Computed values

[vdW-DF2] SrAg2GaSi [I4mm] (remark: doubtful: it includes the strain energy of another functional's geometry): formation energy = -0.17 eV per atom
[PBEsol] GaIn4AsPSb3 [Pm]: formation energy = -0.09 eV per atom
[HSE06] MnFe2Ni [P3m1, No. 156] (remark: doubtful: it includes the strain energy of another functional's geometry): formation energy = 0.13 eV per atom
[GAM] Sc3CoIn [P63/mmc] (remark: doubtful: it includes the strain energy of another functional's geometry): formation energy = -0.03 eV per atom